{"formula": "Cu1 F1 H1 O1", "sg": "P21/c", "case": "neutral O vacancy defect, 32-atom cell, chemical potentials of the pure elements", "xc": "DFT-r2SCAN", "E_f [eV]": 3.7}
{"formula": "LaLuSc2Se6", "sg": "P3m1", "case": "neutral La-on-Sc antisite (site 2 of 2), 30-atom cell, from the pure elements", "xc": "WC", "remark": "doubtful: it includes the strain energy of another functional's geometry", "E_f [eV]": -0.9}
{"formula": "Hg1 Se3 Te3 Zn5", "sg": "Cm", "case": "neutral Zn vacancy defect (site 4 of 5), 36-atom cell, chemical potentials of the pure elements", "xc": "DFT-HSE06", "remark": "doubtful: it includes the strain energy of another functional's geometry", "E_f [eV]": 3.4}
{"formula": "Y2Co2Ga", "sg": "P4/mbm", "case": "neutral Ga-on-Co antisite, 30-atom cell, from the pure elements", "xc": "DFT-r2SCAN", "E_f [eV]": -0.9}